DFT results

RPBE predicts that P_Si at the CoSi2(111) (Si-terminated)/TaN(0001) (WC-type, Ta-terminated) coincidence interface (one solute atom per 0.86 nm², matched at 7:12 surface cells, rotated by 10.9°, TaN strained by -2.2% and -2.2%) (remark: the same calculation in r2SCAN missed its lab check; an idealized interface, with no sites tried inside the TaN; the conductor would break within itself first) has a free-surface minus interface segregation energy per solute atom (Rice-Wang, negative = embrittling), with the solute on the CoSi2 fracture surface of -0.30 eV.
PBE0-D3(BJ)//ωB97X-D3(BJ) predicts that the post-reaction complex of the ligand exchange Rh(CH2CHCH2)3 + AlH3 → RhH(CH2CHCH2)2 + AlH2(CH2CHCH2) in the gas phase (singlet) (remark: not checked against measurements) has a relative enthalpy at 298 K (vs. separated reactants) of -162.4 kJ mol⁻¹.
RPBE gives an isolated Cu adatom on a pseudomorphic Ni monolayer on Co(0001) (remark: the added element's arrangement is assumed) a nearest-neighbor Ni distance at the lowest-energy site of 2.43 angstrom, a zad − z_top(clean) at the lowest-energy site of 1.93 angstrom, a q_Bader at the most stable adsorption site of 0.04 e, an adatom local spin magnetic moment, magnitude, by Hirshfeld analysis at the energetically most favorable site of 0.02 μB and an E(hcp) − E(fcc) of 0.007 eV.
r2SCAN molecular dynamics gives the recoil ejection of N from the surface of clean AlN(10-10) surface (kick 50° from the outward normal at a random open azimuth to the N atom, which has 3 N-Al bonds to the surface and is outermost, 0.93 nm² cell at 0 K, one trajectory after a recoil of 10.58 eV) a restoring force on the nitrogen atom at t = 88.5 fs of 0.24 eV/Å.
rev-vdW-DF2 predicts that Br overlayer of adatoms on Al-terminated Al3Ta(110) (1.4 nm² cell) (remark: the surface itself rearranges; may be far too high, as forms that rebuild the surface were set aside) has a Φ at 7.9 adsorbates per nm² of 4.97 eV, a mean Bader charge per adsorbate at 7.9 per nm² of -0.77 e, a Φ at 8.6 adsorbates per nm² of 5.11 eV, a mean Bader charge per adsorbate at 8.6 per nm² of -0.76 e, a Φ at 10.0 adsorbates per nm² of 5.41 eV and a mean Bader charge per adsorbate at 10.0 per nm² of -0.76 e.
PBEsol ΔSCF on r2SCAN geometries predicts that the chlorine–oxygen complex (ClSe–OSe) in 2H-WSe2 (space group P6_3/mmc, #194) (2H polytype, at the measured lattice, charge +1, atom: W with 1 O at 2.06 Å, 1 Cl at 2.49 Å and 4 Se at 2.52 Å, 2.1 Å from the defect) (remark: such values missed their lab check, which had only other elements) has a change in tungsten 4f binding energy from its perfect-crystal value of 0.90 eV.
ωB97X-D3(BJ) predicts that gaseous [NbCl5]2 (name: niobium pentachloride dimer) has a Hirshfeld charge q(Nb) per atom of 0.69 e, a least positive chlorine partial atomic charge (Hirshfeld) of -0.16 e and a maximum Hirshfeld atomic charge q_max(Cl) of -0.11 e.
HSE06-D3(BJ)//r2SCAN+rVV10 gives the reaction O-Si(nPr)Cl2* + H2O → O-SiCl2(OH)* + C3H8 (co-reactant's ligand exchange; following O-H* + Si(nPr)Cl3 → O-Si(nPr)Cl2* + HCl; the grafted Si is bonded to one O of the surface) on low-cristobalite SiO2(101) with 4.9 single silanol groups per square nanometre (1.63 nm² cell) (remark: r2SCAN+rVV10 missed its lab check on barriers; a higher saddle may lie on the way) a ΔE‡ (from the adsorbed state) of 2.33 eV, a relative energy of the transition state (zero = separated reactants) of 1.60 eV and a barrier for the back reaction of the adsorbed products of 2.74 eV.